bond cleavage in HCOOH* to yield HCOO* and H* on Ir(211) with an acetylacetonate adlayer of 1.6 ligands nm⁻², 1.82 nm² cell, acac: acetylacetonate by harmonic transition-state theory on RPBE//rev-vdW-DF2 (remark: the layer has a lower arrangement that the search missed; counts from the reactant's rearranged layer; the top may be too high, as its layer is in a higher form than the reactant's; the search may have missed a lower arrangement of the layer; any barrier to entering the layer is left out) → log10 of the reaction probability per collision from the gas (300 °C, if the layer doesn't block it) -2.2
the reaction Rh(EtCp)(cod)* → Rh(cyclo[C(CHCH3)CHCHCHCH])(cod)* + H* on Rh(211) precovered with 7.9 NH per nm², 1.78 nm² cell, cod: 1,5-cyclooctadiene by harmonic transition-state theory on RPBE//rev-vdW-DF2 (remark: any barrier to entering the layer is left out; may be too fast, as any rise to the separated fragments isn't counted) → log10 of the reaction probability per collision from the gas (300 °C, if the layer doesn't block it) -15.6
(CH3)2NNH2* → CH3N(CH2)NH2* + H* on Mo(110) already carrying 2.7 × 10¹⁴ CH2CHCH2/cm², 1.12 nm² cell by harmonic transition-state theory on r2SCAN+rVV10//rev-vdW-DF2 (remark: the same calculation in rev-vdW-DF2 missed its lab check on clean surfaces' barriers; any barrier to entering the layer is left out; may be too fast, as any rise to the separated fragments isn't counted) → log10 of the reaction probability per collision from the gas (300 °C, if the layer doesn't block it) 0.0
reaction Ru(C2H5)Cp(CO)2* → Ru(C2H5)Cp(CO)* + CO* on Ru(10-15) precovered with 4.1 C2H5 per nm², 1.69 nm² cell by harmonic transition-state theory on RPBE//rev-vdW-DF2 (remark: any barrier to entering the layer is left out; may be too fast, as any rise to the separated fragments isn't counted) → log10 of the reaction probability per collision from the gas (300 °C, if the layer doesn't block it) -18.3
the reaction SiH2I2* → SiH2I* + I* on Si-terminated Mo3Si(110) precovered with 17.0 O per nm², 1.35 nm² cell by harmonic transition-state theory on optB88-vdW//rev-vdW-DF2 (remark: the same calculation in rev-vdW-DF2 missed its lab check on clean surfaces' barriers; the layer has a lower arrangement that the search missed; the surface itself rearranges; counts from the reactant's rearranged layer; the top may be too high, as its layer is in a higher form than the reactant's; the search may have missed a lower arrangement of the layer; may include a further rebuilding of the surface; any barrier to entering the layer is left out; only an estimate, as no saddle converged) → log10 of the reaction probability per collision from the gas (300 °C, if the layer doesn't block it) -3.3